Compound, Symmetry, Method, Real part of the relative permittivity at 633 nm, Imaginary part of the dielectric constant at a wavelength of 633 nm
TaScB3, "Cmcm, orthorhombic", r2SCAN, 7.5, 15
Bi3Au2Ba2, "C2/m, monoclinic", r2SCAN+rVV10, -2.9, 19